{"formula": "orthorhombic intermetallic Ca3MgIr3", "sg": "Cmcm", "xc": "r2SCAN", "absolute local spin moment on Ir including SOC [μB]": 0.14}
{"formula": "triclinic Sr2FeWO6 (strontium iron tungsten oxide)", "sg": "P-1", "xc": "r²SCAN+U", "absolute local spin moment on Fe including SOC [μB]": 3.45}